DFT results

1. gas-phase reaction Rh(MeCp)(cod) + NH3 → Rh(NH2)(cod) + MeCpH, cod: 1,5-cyclooctadiene: transition-state theory on ωB97M-V//PBE0-D3(BJ) (remark: not checked against measurements; the saddle lies below the separated products; the barrier from the reactants' complex may be much higher) log10(k′/s⁻¹), with k′ the pseudo-first-order rate constant at 100 Pa co-reactant and 200 °C -15.2, log10(k′/s⁻¹), with k′ the pseudo-first-order rate constant at 100 Pa co-reactant and 300 °C -12.2, log10(k′/s⁻¹), with k′ the pseudo-first-order rate constant at 100 Pa co-reactant and 400 °C -10.1
2. the gas-phase reaction SiH3(NSi2H6) + HF → SiH2F(NSi2H6) + H2, NSi2H6: disilylamido: transition-state theory on ωB97M-V//PBE0-D3(BJ) (remark: not checked against measurements; the barrier from the reactants' complex may be much higher) log10(k′/s⁻¹), with k′ the pseudo-first-order rate constant at 100 Pa co-reactant and 200 °C -8.8, log10(k′/s⁻¹), with k′ the pseudo-first-order rate constant at 100 Pa co-reactant and 300 °C -6.8, log10(k′/s⁻¹), with k′ the pseudo-first-order rate constant at 100 Pa co-reactant and 400 °C -5.3
3. the gas-phase reaction Rh(EtCp)(C2H4)2 + H2 → RhH(C2H4)2 + EtCpH: transition-state theory on ωB97M-V//PBE0-D3(BJ) (remark: not checked against measurements; oxidative addition wasn't searched) log10(k′/s⁻¹), with k′ the pseudo-first-order rate constant at 100 Pa co-reactant and 200 °C -15.3, log10(k′/s⁻¹), with k′ the pseudo-first-order rate constant at 100 Pa co-reactant and 300 °C -11.9, log10(k′/s⁻¹), with k′ the pseudo-first-order rate constant at 100 Pa co-reactant and 400 °C -9.5
4. gas-phase reaction PH2(tBu) + HF → PH2F + isobutane: transition-state theory on CCSD(T)//PBE0-D3(BJ) (remark: not checked against measurements; the barrier from the reactants' complex may be much higher) log10(k′/s⁻¹), with k′ the pseudo-first-order rate constant at 100 Pa co-reactant and 200 °C -27.2, log10(k′/s⁻¹), with k′ the pseudo-first-order rate constant at 100 Pa co-reactant and 300 °C -21.9, log10(k′/s⁻¹), with k′ the pseudo-first-order rate constant at 100 Pa co-reactant and 400 °C -18.2